DFT results

Q: What does r2SCAN+rVV10 give for Ti2Pt2NiCuAl2 (P-4m2)?
A: The mean density of states in a window of roughly ±0.4 eV centred on EF is 0.572 states/eV per atom.

Q: What does optPBE-vdW give for C15 TaV2?
A: The mean density of states in a window of roughly ±0.4 eV centred on EF is 1.391 states/eV per atom.

Q: What does HSE03 give for YZn6Ga2 (P4/mmm)?
A: The mean density of states in a window of roughly ±0.4 eV centred on EF is 0.227 states/eV per atom.

Task: estimate the hybrid DFT (HSE06) result for a P_As center (next to 6 Os and 3 Zr) in ZrOsAs (P31m) (1 in 9) (remark: doubtful: the cell's symmetry or starting geometry may have kept it from a lower structure).
Answer: mean density of states in a window of roughly ±0.4 eV centred on EF 0.392 states/eV per atom

Q: What does DFT (PBEsol) give for an In_Al center in A15 Mo3Al (25% In)?
A: The mean density of states in a window of roughly ±0.4 eV centred on EF is 0.462 states/eV per atom.

Task: estimate the mTASK result for a neutral Sr_i center in Sr3ScIn12 (P4/mmm) (32-atom cell).
Answer: mean density of states in a window of roughly ±0.4 eV centred on EF 0.424 states/eV per atom

Q: What does optB88-vdW give for La4Te2SeS (P2/m) (remark: doubtful: the average over energy may be far from the value at the Fermi level itself, and can even change the other way)?
A: The mean density of states in a window of roughly ±0.4 eV centred on EF is 0.453 states/eV per atom.

Q: What does hybrid DFT (HSE06) give for Hf3Zr2C3N2 (Cm) (remark: doubtful: the k-mesh, or the interpolation on it, may be too coarse)?
A: The mean density of states in a window of roughly ±0.4 eV centred on EF is 0.182 states/eV per atom.

Task: estimate the LDA (VWN) result for a Ge_Sn center in Pd5SnP (P4/mmm) (1 in 4).
Answer: mean density of states in a window of roughly ±0.4 eV centred on EF 0.413 states/eV per atom

Task: estimate the hybrid DFT (HSE06) result for Sr2Mg2SiGe (P4mm).
Answer: mean density of states in a window of roughly ±0.4 eV centred on EF 0.057 states/eV per atom

Q: What does hybrid DFT (HSE06) give for a Zn_Ga center in Ca2Mg3Ga (R-3m) (1 in 4)?
A: The mean density of states in a window of roughly ±0.4 eV centred on EF is 0.496 states/eV per atom.

Q: What does hybrid DFT (HSE06) give for a neutral V_Ge center (4-fold site) in Ru3Ge7 (Im-3m) (40-atom cell)?
A: The mean density of states in a window of roughly ±0.4 eV centred on EF is 0.355 states/eV per atom.